[r2SCAN+rVV10] clean TiN(100), surface Ti atom (bonded to 5 N, and to O of the adsorbate; 0.1 Å above the adsorbate-free surface's top heavy atom; one of 2 alike) beside intact adsorbed SO2, coverage 0.86 per nm²: shortest Ti-N bond distance = 2.09 Å, largest bonded Ti–N distance = 2.20 Å, Ti–O bond length to the adsorbate = 2.03 Å